Calculated properties

formula	system	theory	remark	result
BH2Br(ads) → BHBr(ads) + H(ads) on the Mo(321) surface	-	r2SCAN+rVV10//rev-vdW-DF2	the same calculation in rev-vdW-DF2 missed its lab check	activation barrier from the adsorbed reactant 0.59 eV; energy of the transition state relative to the gas-phase reactant -2.63 eV
elementary step SiF3N(CH3)2* + * → SiF2N(CH3)2* + F* on Mo3Si(110) with Si termination	-	RPBE//rev-vdW-DF2	the barrier may be too low, as DFT didn't follow the whole path; DFT didn't follow the whole path; the reactant is unbound in this method, so this means little	activation barrier from the adsorbed reactant 0.76 eV
elementary step CH3NH* + * → CH3N* + H* on RuAl(100) with Al termination	-	rev-vdW-DF2	this method missed its lab check	activation barrier from the adsorbed reactant 1.40 eV
the reaction IrCl(CO)2* → IrCl(CO)* + CO* on Ir(111) precovered with 3.9 CO per nm²	1.03 nm² cell	r2SCAN+rVV10//rev-vdW-DF2	the same calculation in rev-vdW-DF2 missed its lab check on clean surfaces' barriers; the barrier may be too high, as the path starts above the reactants' lowest state	activation barrier from the adsorbed reactant 0.43 eV; reverse activation barrier from the separately adsorbed products 0.62 eV; energy of the transition state less that on the clean surface, both relative to the gas 0.32 eV